Computed values

crystal	symmetry	method	result
Mg2ZrPd3	P4/mmm	DFT-r2SCAN	G-modulus 34.3 GPa; elastic modulus (E) 93.3 GPa; universal anisotropy index A^U 2.8
Al12RuMn	Amm2	DFT-r2SCAN	G-modulus 67.4 GPa; elastic modulus (E) 167 GPa; lateral contraction ratio ν 0.24; universal anisotropy index A^U 0.43; B/G ratio 1.59; longitudinal elastic wave velocity (vl) 7.28 km/s
Y2Ti2Ge2N	I4/mmm	DFT-r2SCAN	G-modulus 72.2 GPa; elastic modulus (E) 178 GPa; lateral contraction ratio ν 0.23; universal anisotropy index A^U 0.24
Hf8C2O	C2/m	DFT-r2SCAN	G-modulus 77.4 GPa; universal anisotropy index A^U 1.1
BaNiPdGe2	I-4m2	DFT-r2SCAN	G-modulus 18.6 GPa; elastic modulus (E) 50.2 GPa; lateral contraction ratio ν 0.35; universal anisotropy index A^U 1.8
Mn5CaO7	P21/m	r²SCAN+U	G-modulus 55.0 GPa; elastic modulus (E) 144 GPa; lateral contraction ratio ν 0.31; ρ_calc 4.86 g/cm^3; modulus of hydrostatic compression 126 GPa; universal anisotropy index A^U 0.26
ZnPdLaGe2	I-4m2	DFT-r2SCAN	G-modulus 41.4 GPa; elastic modulus (E) 109 GPa; universal anisotropy index A^U 0.21
RhRuNiNb	Pmmm	DFT-r2SCAN	G-modulus 130 GPa; elastic modulus (E) 335 GPa; lateral contraction ratio ν 0.29; ρ_calc 10.8 g/cm^3; modulus of hydrostatic compression 260 GPa; universal anisotropy index A^U 0.63